At the RPBE//rev-vdW-DF2 level, the reaction PhEt* → cyclo[C(CHCH3)CHCHCHCHCH]* + H* on Mo(110) (PhEt: ethylbenzene) shows an activation energy from the adsorbed reactant of 0.37 eV and a transition-state level on the energy profile, with the gas-phase reactant as zero of -0.43 eV.
According to optB88-vdW//rev-vdW-DF2, CH₃NH* → CH₃N* + H* on Ru(101̄1) (remark: the same calculation in rev-vdW-DF2 missed its lab check) has an activation energy from the adsorbed reactant of 0.79 eV.
At the rev-vdW-DF2 level, the reaction Rh(cod)(Cp)* → Rh(cod)* + (Cp)* on Rh(111) precovered with 5.1 O per nm² (1.57 nm² cell, cod: 1,5-cyclooctadiene) (remark: this method missed its lab check on clean surfaces' barriers; the saddle is mainly another motion than the bond's breaking) shows an activation energy from the adsorbed reactant of 0.51 eV.
According to optB88-vdW//rev-vdW-DF2, the reaction CNH2* → CNH* + H* on Ni-terminated δ-Ni2Si(100) (axes b < a < c) (remark: the same calculation in rev-vdW-DF2 missed its lab check) has an activation energy from the adsorbed reactant of 1.00 eV.
According to optB88-vdW//rev-vdW-DF2, CH₃CHCHC* → CH₂CHCHC* + H* on Ir(111) (remark: the same calculation in rev-vdW-DF2 missed its lab check) has an activation energy from the adsorbed reactant of 0.77 eV.